Simulation summary

[RPBE] Sc at the coincidence interface of Mo(110) with TiN(001), one solute atom per 0.84 nm², matched at 12:10 surface cells, rotated by 26.2°, TiN strained by -1.9% and -4.1% (remark: not checked against measurements; an idealized interface, with no sites tried inside the TiN): min E_seg vs. substitutional solute in bulk Mo (E_seg < 0: segregation favored) = -0.79 eV